Calculated properties

compound & symmetry & theory & remark & calculated energy band gap [eV] \\
\hline
Ca2DyTaO6 & Pc, monoclinic & r²SCAN & 4f levels left out & 4.98 \\
AcSc15Te16 & P-3m1, trigonal & r²SCAN+rVV10 & - & 0.00 \\